{"compound": "a-Al2O3 with OH coverage of 7.2 nm⁻²", "system": "surface Al atom (bonded to 4 O, and to O of the adsorbate; 1.2 Å below the adsorbate-free surface's top heavy atom) beside adsorbed atomic O, surface coverage 0.90 nm⁻²", "method": "r²SCAN ΔSCF on r²SCAN+rVV10 geometries", "remark": "one small patch, and a learned potential made the glass; the surface is metastable, as it has a lower form; its calibration, in a metal, may not carry over; at best metastable, as a reacted form is lower; a bond of the surface opens", "core-level Al 2p3/2 binding energy (from the vacuum level of the adsorbate-free surface, calibrated to one measured line) [eV]": 79.09}